DFT results

| Crystal | Space group | Case | experimental value | Theory | Remark | Result |
|---|---|---|---|---|---|---|
| TiTaC2 | P4/mmm | - | - | r²SCAN | - | lattice parameter a 3.118 Å; c-axis length 4.400 Å |
| RhPt | P4/mmm | - | - | r²SCAN | - | c-axis resistivity scaling figure of merit (ρ_0λ) 3.232 10⁻¹⁶ Ω m² |
| ZrTi4N5 | Immm | (001) surface, 22.9 Å film | - | r²SCAN | - | mean density of states in a window of roughly ±0.2 eV centred on E_F 0.441 states/eV per atom |
| Ag4LiZn3 | Im-3m | - | - | AM05 | - | formation energy from the elements -0.1 eV/atom |
| rock salt MgS | - | - | a = 5.2 Å (cubic, 298 K), density 2.66 g/cm³ (NaCl type) | GGA-PBEsol | - | lattice parameter a 5.180 Å; calculated density 2.694 g/cm³; mean nearest-neighbor separation 2.590 Å; separation of the closest pair of atoms 2.590 Å |
| tetragonal PbTiO3 | - | - | a = 3.904, c = 4.151 Å (tetragonal) | r²SCAN | - | lattice parameter a 3.867 Å; c-axis length 4.363 Å |
| Ge5Si3 | P3m1 | neutral Si vacancy (site 2 of 3), 32-atom cell | - | GGA-PBE | - | theoretical occupied-unoccupied gap 0.000 eV |
| LiNaClBr | R3m | S substituting for Br, under -1.5% of biaxial strain in the (0001) plane, 1 in 7 | - | GGA-PBE | - | total spin moment per cell 1 Bohr magnetons; largest atomic spin magnetic moment 0.504 Bohr magnetons |
| NiSi | - | film, in (001) orientation,, about 11 Å thick, with Pt for the outermost Ni | - | r²SCAN | - | theoretical band-gap energy 0.0 eV |
| AsSbI6 | R3 | 2D sheet, 2 layers | - | PBEsol+D3(BJ) | - | ionization potential (IP) 5.7 eV |
| L12 Cu3Ag | Pm-3m | neutral Cu vacancy, 32-atom cell, Ag-rich | - | DFT-LDA | doubtful: it includes the strain energy of another functional's geometry | formation energy 1.2 eV |
| Sc2GaN3 | P-3m1 | (10-10) surface plane, 5.5 Å film | - | GGA-PBE | - | theoretical band-gap energy 2.0 eV |
| LiSrSb | Pnma | - | - | PET-OMAD-S (machine-learned potential) | - | formation energy from the elements -1.0 eV/atom |
| BaHfO2 | R3m | (11-20) surface, 3.7 Å film | - | GGA-PBE | - | mean density of states in a window of roughly ±0.2 eV centred on E_F 0.673 states/eV per atom |
| half-Heusler ZrCoSb | - | - | - | GGA-PBEsol | - | electron effective mass m* 1.69 m₀ |
| AgInS2 | Ama2 | - | - | SevenNet-0+D3(BJ) (machine-learned potential) | - | formation energy from the elements -0.4 eV/atom |
| In5Ga2AlSb8 | Amm2 | - | - | PET-OMat-S (machine-learned potential) | - | bulk modulus 39 GPa |
| Zr2NbMoC4 | C2/m | (010) surface plane, 8.0 Å film | - | GGA-PBE | - | mean density of states in a window of roughly ±0.2 eV centred on E_F 0.396 states/eV per atom |
| double perovskite Cs2AgSbCl6 | - | neutral interstitial cesium, 30-atom cell, from the pure elements | - | WC | doubtful: it includes the strain energy of another functional's geometry | formation energy -0.9 eV |
| Co4AgPd3 | R-3m | - | - | EAM (force field) | - | c44 53.98 GPa; ω_max(Γ) of the simulation cell 263.8 cm-1; ΔE_mix vs. R-3m CoAg and R-3m CoPd 16.46 meV/atom; Poisson's ratio (Hill) 0.354; isotropic aggregate V_P 5.109 km/s; aggregate shear-wave velocity V_S 2.429 km/s |
| K2PtC2 | P-3m1 | - | - | DFT-LDA | doubtful: it includes the strain energy of another functional's geometry | formation energy from the elements 0.0 eV/atom |
| W2Mo | P-3m1 | neutral tungsten vacancy, 27-atom cell | - | GGA-PBE | - | mean density of states in a window of roughly ±0.4 eV centred on E_F 0.555 states/eV per atom |
| CaMgC4 | Cm | neutral carbon vacancy (site 4 of 4), 24-atom cell | - | PBE0@PBE | - | theoretical widest DOS gap near the Fermi level E_F 2.322 eV; theoretical occupied-unoccupied gap 2.322 eV; total spin moment per cell 2 Bohr magnetons; largest atomic spin magnetic moment 0.468 Bohr magnetons |
| Si2GeSn | Pmma | - | - | GGA-PBE | - | mean density of states in a window of roughly ±0.4 eV centred on E_F 0.121 states/eV per atom |